| formula | symmetry | system | method | result |
|---|---|---|---|---|
| C6H6BIO2 | P-1, triclinic | at 0.5 GPa | HSE06+D3 | longest B–X distance (X = first-shell neighbor) 1.364 angstrom; ΔV/V -4.674 % |
| C6H8B2O4 | P-1, triclinic | biaxially strained by -1.2% in the (010) plane | HSE06+D3 | longest B–X distance (X = first-shell neighbor) 1.558 angstrom; strain along the (010) plane normal 1.561 % |
| Mn3AlB4 | Pmmm | +1% biaxial strain in the (001) plane | PBEsol | longest B–X distance (X = first-shell neighbor) 1.734 angstrom; strain along the (001) plane normal -0.634 % |
| Al4B2N2As3P | P1, triclinic | - | HSE06 | longest B–X distance (X = first-shell neighbor) 1.550 angstrom |
| Al3GaBP5 | Cm, monoclinic | under uniaxial strain of -2% in the [001] direction | HSE06 | longest B–X distance (X = first-shell neighbor) 2.151 angstrom; strain averaged over the two transverse directions 0.628 % |
| Fe3B | Pnma | +0.5% uniaxial strain along [001] | PBEsol | longest B–X distance (X = first-shell neighbor) 2.478 angstrom; strain averaged over the two transverse directions -0.137 % |
| V3B4 | Immm, orthorhombic | under uniaxial strain of -3% in the [001] direction | r²SCAN | longest B–X distance (X = first-shell neighbor) 1.745 angstrom; strain averaged over the two transverse directions 0.564 % |
| FeCoNi6B4 | Amm2, orthorhombic | at 8 GPa | r²SCAN | longest B–X distance (X = first-shell neighbor) 2.165 angstrom; ΔV/V -2.880 % |
| β-MoB | Cmcm | +0.8% uniaxial strain along [010] | r²SCAN | longest B–X distance (X = first-shell neighbor) 1.845 angstrom; strain averaged over the two transverse directions -0.224 % |
| Mn2AlB2 MAB phase | Cmmm, orthorhombic | biaxially strained by -1.2% in the (001) plane | r²SCAN | longest B–X distance (X = first-shell neighbor) 1.725 angstrom; strain along the (001) plane normal 0.562 % |
| Mn3FeB3C | Pm, monoclinic | biaxially strained by +1.6% in the (001) plane | PBEsol | longest B–X distance (X = first-shell neighbor) 1.784 angstrom; strain along the (001) plane normal -1.683 % |
| Nb3B4 | Immm, orthorhombic | biaxially strained by -1% in the (100) plane | r²SCAN | longest B–X distance (X = first-shell neighbor) 1.847 angstrom; strain along the (100) plane normal 0.519 % |
| Fe2CoNiB4 | Amm2 | +1% biaxial strain in the (010) plane | PBEsol | longest B–X distance (X = first-shell neighbor) 2.144 angstrom; strain along the (010) plane normal -1.193 % |